First-principles data

| crystal | space group | system | method | result |
|---|---|---|---|---|
| cubic BaTiO3 | No. 221 | +1.5% shear strain between [001] and [110] | DFT (PBEsol) | average distance from each atom to its closest neighbor 2.154 Å; shortest O–neighbor distance in the first coordination shell 1.992 Å; longest O–neighbour distance in the first coordination sphere 1.992 Å |
| Hg6SeTe5 | No. 156 | on the lattice of Cd6SeTe5 | DFT (PBEsol) | average distance from each atom to its closest neighbor 2.759 Å; avg. NN distance at the Hg site (4 neighbors) 2.774 Å |